First-principles data

HSE gives cubic Zn3SnTe4 [P-43m, cubic] a formation energy of -0.37 eV per atom. r²SCAN predicts that hexagonal AgPdC2 [P63/mmc, hexagonal] has a formation energy of 1.69 eV per atom.